[rev-vdW-DF2] hafnium(II) chloride (P63/mmc): formation energy = -1.7 eV/atom
[r2SCAN+rVV10] HfPtBi (F-43m): formation energy = -0.5 eV/atom
[DFT-r2SCAN] HgZn2BeSe4 (I-4): formation energy = -0.7 eV/atom
[DFT-r2SCAN] LiNi12O13 (R-3): formation energy = -1.2 eV/atom
[DFT-r2SCAN] BaGaGeSi4 (Pnma): formation energy = -0.2 eV/atom
[r2SCAN+rVV10] GaAlSb2 (P3m1): formation energy = -0.2 eV/atom
[DFT-r2SCAN] Cs4AgPO4 (P21/c): formation energy = -1.9 eV/atom
[DFT-HSE06] Pb2Bi2Ti4O13 (Imm2): formation energy = -2.3 eV/atom
[DFT-r2SCAN] Y4SiS3 (I4/mmm): formation energy = -2.0 eV/atom
[DFT-HSE06] Cu3HgZn2GaSiTe8 (P2): formation energy = -0.4 eV/atom
[r2SCAN+rVV10] MgTlAs (P4/nmm): formation energy = -0.4 eV/atom
[DFT-r2SCAN] PbMg2O4 (Imma): formation energy = -2.1 eV/atom
[DFT-r2SCAN] GeClF (P213): formation energy = -1.5 eV/atom
[DFT-r2SCAN] dirhodium trioxide (R-3c): formation energy = -0.9 eV/atom; vs lab value: Rh2O3 (phase not stated): formation enthalpy -382.39 kJ/mol (298 K)
[DFT-r2SCAN] Mn3AsN (P-4m2): formation energy = -0.4 eV/atom
[DFT-r2SCAN] anatase-type tin(IV) oxide: formation energy = -1.8 eV/atom; vs lab value: SnO2 (tetragonal, P42/mnm): formation enthalpy -577.6 kJ/mol, or -1.995 eV/atom (298.15 K)
[DFT-r2SCAN] ZrCdTl6 (P4/mmm): formation energy = 0.1 eV/atom
[DFT-r2SCAN] NiSc4N4H (I4/mmm): formation energy = -1.7 eV/atom
[rev-vdW-DF2] SbAs9Cl26 (P-1): formation energy = -0.8 eV/atom
[r2SCAN+rVV10] InSbSi2Se6 (P-31c): formation energy = -0.5 eV/atom
[DFT-HSE06] ZnInVO4F2 (Pna21): formation energy = -2.2 eV/atom
[DFT-r2SCAN] SrSbO3 (R-3): formation energy = -2.2 eV/atom
[DFT-r2SCAN] Ti2CSe (P63/mmc): formation energy = -1.2 eV/atom
[HSE06+D3] CaSn2N2 (R-3m): formation energy = -0.4 eV/atom